Simulation summary

BiSb₃Se₄Te₂, point defect Vac_Se (q = 0) (site 3 of 4) in a sheet, calculated in a cell of 20 atoms
functional: PBEsol
height between the outermost atoms: 7.113 Å
mean outward shift of the defect site's first shell of neighbours: -0.058 Å
largest shift of a host atom: 0.144 Å

Sb₂Te₃ (diantimony tritelluride), point defect As_Te (6-fold site) in a sheet, in-plane strain εxx = εyy = -2%, 3.7% As
functional: PBE
height between the outermost atoms: 7.556 Å
mean distance from the doped site to its 6 nearest neighbours: 2.982 Å
change in area per atom: 0.000 %

GeAsSe, point defect Vac_Ge (q = 0) (site 2 of 2) in a sheet, calculated in a cell of 24 atoms
functional: PBE
height between the outermost atoms: 3.519 Å
mean outward shift of the defect site's first shell of neighbours: -0.586 Å
largest shift of a host atom: 2.134 Å

GeSe₂ (germanium(IV) selenide), point defect Al_Ge in a sheet, Al doping level: 12.5%
functional: PBE
height between the outermost atoms: 3.150 Å
mean distance from the doped site to its 4 nearest neighbours: 2.429 Å
change in area per atom: -1.252 %

GeBi₂Te₄, point defect Te_Bi (q = 0) in a sheet, calculated in a cell of 28 atoms
functional: PBE
height between the outermost atoms: 11.19 Å
mean outward shift of the defect site's first shell of neighbours: 0.110 Å
largest shift of a host atom: 0.294 Å

H₂CoO₂ in P3̄m1, No. 164, free-standing 2D crystal, 3L
functional: rev-vdW-DF2
height between the outermost atoms: 13.34 Å
mean spacing of the layers: 4.623 Å

CdCl2, In substituting for Cd in a sheet, 14.3% In
functional: PBEsol
height between the outermost atoms: 2.936 Å
mean distance from the doped site to its 6 nearest neighbours: 2.755 Å
change in area per atom: 1.622 %

SnTiSe₄, point defect Sb_Sn in a sheet, Sb doping level: 16.7%
functional: PBEsol
height between the outermost atoms: 3.293 Å
mean distance from the doped site to its 6 nearest neighbours: 2.717 Å
change in area per atom: 0.403 %